In-Ga-Zn oxide (amorphous, 2:1:1 metal atomic ratio), O atom (neighbours In at 2.09 Å (which has 5 O), In at 2.11 Å (5 O), In at 2.19 Å (6 O); H at 2.28 Å; 2.28 Å from the defect) at an O vacancy holding two H (charge 0; as two H on metals; the missing O was bonded to 1 In, 1 Ga and 1 Zn; nearest metals Zn at 1.5 Å, Ga at 2.0 Å, In at 2.2 Å, Ga at 2.8 Å and Zn at 3.7 Å); HSE06 ΔSCF on r²SCAN geometries (remark: not checked against measurements; a learned potential made the glass); core-level O 1s binding-energy shift (relative to its element's mean in the defect-free film) -0.50 eV
a-In$_{2}$O$_{3}$, In atom (bonded to 5 O; 2.85 Å from the defect) at an O vacancy holding two H (charge +2; as one H on metal and a hydroxyl; the missing O was bonded to 4 In; nearest metals In at 2.0 Å, In at 2.1 Å, In at 2.7 Å, In at 2.8 Å and In at 3.8 Å); DFT (r2SCAN) (remark: not checked against measurements; a learned potential made the glass; without the cell's charged background, about 0.2 eV higher per unit of positive charge; with the core hole its sign may differ); initial-state In 1s binding-energy shift (relative to its element's mean in the defect-free film) 0.39 eV; initial-state In 1s binding-energy shift (relative to the same atom without the defect) 0.24 eV
2H-MoS2 (P63/mmc) with P on 6.25% of the S sites (2.3×10²¹ cm⁻³), bulk layered crystal, periodic array of neutral dopants, at the undoped r2SCAN+rVV10 lattice, no spin-orbit coupling; TASK on r²SCAN+rVV10 geometries (remark: not checked against measurements); Fermi level below the valence band edge (undoped host with as many holes in jellium) 0.735 eV
gas-phase InH(NH$_{2}$) fragmenting into In(NH$_{2}$) and atomic hydrogen; r²SCAN-D4//ωB97X-D3(BJ) (remark: not checked against measurements); bond dissociation energy at 0 K 1.18 eV